DFT results

orthorhombic ordered K0.5Na0.5AuTe in Amm2, No. 38, lattice parameters set to KNaAu2Se2 values by r2SCAN meta-GGA → mean electronic relative permittivity 6.632, long-wavelength refractive index (mean over directions) 2.575
Cu2InAlS3Se in P1 by GGA-PBEsol (remark: doubtful) → mean electronic relative permittivity 8.927, long-wavelength refractive index (mean over directions) 2.988
monoclinic NaAuC2 in C2/m, No. 12 by r2SCAN meta-GGA → mean electronic relative permittivity 4.758, long-wavelength refractive index (mean over directions) 2.181
rhombohedral Cs2PbSeSO8 in R3m, No. 160 by r2SCAN meta-GGA → mean electronic relative permittivity 3.008, long-wavelength refractive index (mean over directions) 1.734, birefringence (extraordinary less ordinary index) -0.071
orthorhombic ordered Sn0.75Ge0.25C in Amm2, No. 38 by r2SCAN meta-GGA → mean electronic relative permittivity 8.586, long-wavelength refractive index (mean over directions) 2.930
YSc2In3S6 in C2/m, on the lattice of YSc2In3Se6 by GGA-PBEsol (remark: doubtful) → mean electronic relative permittivity 9.122, long-wavelength refractive index (mean over directions) 3.020
hexagonal ThTlInF6 in P-6, No. 174, +3% equibiaxial strain in (0001), other strain components zero by N12 → mean electronic relative permittivity 3.110, long-wavelength refractive index (mean over directions) 1.763
monoclinic Al2Se3 in Cc, No. 9 by HLE16 → mean electronic relative permittivity 4.735, long-wavelength refractive index (mean over directions) 2.176